Computed values

r2SCAN run on Au₂Pd₃Fe (Cmmm) finished: total magnetic moment per atom = 0.70 Bohr magnetons per atom
r2SCAN run on ThTiAsO (P4/nmm) finished: total magnetic moment per atom = 0.00 Bohr magnetons per atom